ordered BiSbS1.5Se1.5 (R3m), external pressure of 1 GPa | PET-OMat-S+D3(BJ) (machine-learned potential) | cell volume per atom 25.4 A^3/atom
Pb2TlNbO6 (Amm2) | MACE-MPA-0 (machine-learned potential) | wavenumber of the lowest-lying optical phonon at the Brillouin zone centre (negative if imaginary) 46.15 cm^-1